Calculated properties

| Formula | System | Method | Remark | +2/+1 trap level above the valence band edge of amorphous InGaZnO$_{4}$ [eV] |
|---|---|---|---|---|
| V_O + H near the interface of a-SiO$_{2}$ on a-InGaZnO$_{4}$ (model 2) | 6.6 Å into the amorphous InGaZnO4 from interface 1 | r2SCAN meta-GGA | one site in one model; a metastable level in HSE06; the glass itself may hold the carrier; the passivant doesn't stay bonded at the defect; the same calculation in HSE06 missed its lab check | 0.96 |